Calculated properties

## Sc4CuGaAl2 [R-3m]
r2SCAN results
plasma frequency: 3.17 eV
rms Fermi velocity: 3.13 ×10⁵ m/s
resistivity times mean free path: 18.1 ×10⁻¹⁶ Ω m²
lowest plasma frequency: 3.11 eV
highest plasma frequency: 3.29 eV
resistivity times mean free path along best axis: 17.0 ×10⁻¹⁶ Ω m²

## IrSr2Si2 [No. 12]
r2SCAN results
plasma frequency: 2.71 eV
rms Fermi velocity: 4.41 ×10⁵ m/s
resistivity times mean free path: 31.2 ×10⁻¹⁶ Ω m²
lowest plasma frequency: 1.79 eV
highest plasma frequency: 3.57 eV
resistivity times mean free path along best axis: 18.2 ×10⁻¹⁶ Ω m²

## TiNb2Zn [P4mm]
r2SCAN results
plasma frequency: 3.86 eV
rms Fermi velocity: 3.54 ×10⁵ m/s
resistivity times mean free path: 12.7 ×10⁻¹⁶ Ω m²
lowest plasma frequency: 3.05 eV
highest plasma frequency: 4.21 eV
resistivity times mean free path along best axis: 10.4 ×10⁻¹⁶ Ω m²

## La8SnGe5 [I-4]
r2SCAN results
plasma frequency: 0.48 eV
rms Fermi velocity: 3.31 ×10⁵ m/s
resistivity times mean free path: 774 ×10⁻¹⁶ Ω m²
lowest plasma frequency: 0.45 eV
highest plasma frequency: 0.54 eV
resistivity times mean free path along best axis: 609 ×10⁻¹⁶ Ω m²

## Ga4Pd3IrY2 [No. 115]
r2SCAN results
plasma frequency: 4.69 eV
rms Fermi velocity: 5.06 ×10⁵ m/s
resistivity times mean free path: 12.7 ×10⁻¹⁶ Ω m²
lowest plasma frequency: 3.90 eV
highest plasma frequency: 5.04 eV
resistivity times mean free path along best axis: 11.0 ×10⁻¹⁶ Ω m²

## AlCu2Mg [No. 194]
r2SCAN results
plasma frequency: 7.19 eV
rms Fermi velocity: 10.9 ×10⁵ m/s
resistivity times mean free path: 10.6 ×10⁻¹⁶ Ω m²
lowest plasma frequency: 5.91 eV
highest plasma frequency: 7.75 eV
resistivity times mean free path along best axis: 9.25 ×10⁻¹⁶ Ω m²

## Ga5IrTi [No. 123]
r2SCAN results
plasma frequency: 5.22 eV
rms Fermi velocity: 6.73 ×10⁵ m/s
resistivity times mean free path: 12.5 ×10⁻¹⁶ Ω m²
lowest plasma frequency: 3.98 eV
highest plasma frequency: 5.74 eV
resistivity times mean free path along best axis: 10.4 ×10⁻¹⁶ Ω m²

## Al2Au3Ca2 [No. 63]
r2SCAN results
plasma frequency: 3.69 eV
rms Fermi velocity: 5.66 ×10⁵ m/s
resistivity times mean free path: 23.0 ×10⁻¹⁶ Ω m²
lowest plasma frequency: 2.96 eV
highest plasma frequency: 4.70 eV
resistivity times mean free path along best axis: 15.4 ×10⁻¹⁶ Ω m²

## CrMo3V4 [No. 123]
r2SCAN results
plasma frequency: 6.28 eV
rms Fermi velocity: 5.10 ×10⁵ m/s
resistivity times mean free path: 7.17 ×10⁻¹⁶ Ω m²
lowest plasma frequency: 5.07 eV
highest plasma frequency: 6.81 eV
resistivity times mean free path along best axis: 6.04 ×10⁻¹⁶ Ω m²

## V2Nb2C3 [No. 12]
r2SCAN results
plasma frequency: 4.19 eV
rms Fermi velocity: 3.95 ×10⁵ m/s
resistivity times mean free path: 11.8 ×10⁻¹⁶ Ω m²
lowest plasma frequency: 3.62 eV
highest plasma frequency: 4.49 eV
resistivity times mean free path along best axis: 10.6 ×10⁻¹⁶ Ω m²

## Sn2Al4Sr3 [No. 189]
r2SCAN results
plasma frequency: 3.50 eV
rms Fermi velocity: 5.85 ×10⁵ m/s
resistivity times mean free path: 25.7 ×10⁻¹⁶ Ω m²
lowest plasma frequency: 3.05 eV
highest plasma frequency: 4.25 eV
resistivity times mean free path along best axis: 17.9 ×10⁻¹⁶ Ω m²

## Al3Ni4Mg [No. 123]
r2SCAN results
plasma frequency: 5.86 eV
rms Fermi velocity: 6.06 ×10⁵ m/s
resistivity times mean free path: 9.21 ×10⁻¹⁶ Ω m²
lowest plasma frequency: 4.65 eV
highest plasma frequency: 6.38 eV
resistivity times mean free path along best axis: 7.64 ×10⁻¹⁶ Ω m²